DFT results

r²SCAN+rVV10 predicts that a surface Si atom (bonded to 3 Si, and to C of the adsorbate; 0.4 Å below the adsorbate-free surface's top heavy atom) beside intact adsorbed HCOOH on bare Si(100), with buckled dimers (p(2×2)) (coverage 0.85 per nm²) (remark: at best metastable, as a reacted form is lower) has a shortest bond length Si-Si of 2.33 Å, a longest bond length Si-Si of 2.34 Å and a bond length Si-C (to the adsorbate) of 2.00 Å.